Computed values

rutile SnO2, substitutional mercury on the tin site (Hg(Sn)), charge -1, spin 1/2, about C2h symmetry, nucleus: Sn with 6 O at 1.97 to 2.08 Å, 3.22 Å from the atom with the most spin, mean of 2 alike
functional: HSE06
remark: the isotropic part lacks core polarization
principal ¹¹⁹Sn hyperfine coupling constant of smallest magnitude: 70.1 MHz
A(¹¹⁹Sn) principal value (middle in magnitude): 71.8 MHz
principal ¹¹⁹Sn hyperfine coupling constant of largest magnitude: 72.1 MHz